Computed values

Q: What does HSE06 give for a Ga dangling bond (backed by three As) with added Cl near the interface of Al2O3 on In0.5Ga0.5As(110) (0.8 Å into the In0.5Ga0.5As from interface 2, the lower (110) face of In0.5Ga0.5As against Al2O3) (remark: one site in one model; shallow levels aren't counted; a lower structure may be missing; the passivant also bonds to other atoms; includes a wider rearrangement of the stack)?
A: The lowest-energy charge state over the entire In0.5Ga0.5As bandgap is 0.00 e.